Calculated properties

thermal ALD of Ru on Ru(10-15) from Ru(acac)2(CO)2, then B2H6, doses: 10 Pa for 2 s then 100 Pa for 10 s, with 5 s purges, acac: acetylacetonate | a mean-field microkinetic model on r²SCAN+rVV10//rev-vdW-DF2 (worse than guessing on published processes) (remark: this model missed its lab check; every site acts as a step edge in the model; the precursor already loosens a ligand as it lands; the model has no sink for the precursor's carbon, so any that stays limits growth; saturation is unsure, as dense layers rebuild the surface; no growth of Ru, with solid B favoured; that may be false, as this functional puts deposition too far uphill) | net Ru GPC at 200 °C: 0.00 atoms/nm² | net Ru GPC at 300 °C: 0.00 atoms/nm² | net Ru GPC at 400 °C: 0.00 atoms/nm²